Calculated properties

| Compound | Case | Functional | Remark | ε<sub>vert</sub>(0→+1) − E<sub>VBM</sub>(Si<sub>0.75</sub>Ge<sub>0.25</sub>) [eV] | Relaxation energy after the vertical transition from charge 0 to +1 [eV] | Mass-weighted displacement ΔQ between charge states +1 and 0 [amu^½ Å] |
|---|---|---|---|---|---|---|
| H_i near the SiO<sub>2</sub>/Si-strained Si<sub>0.75</sub>Ge<sub>0.25</sub>(110) interface | Si<sub>0.75</sub>Ge<sub>0.25</sub>, 0.2 Å from interface 1, bonding to Si: 1 at charge +1, 1 at charge -1 | DFT-HSE06 | one site in one model; one charge is only metastable; its rebonding leaves an atom further out short of a bond; this method missed its lab check; includes rebonding | -0.19 | 1.21 | 7.1 |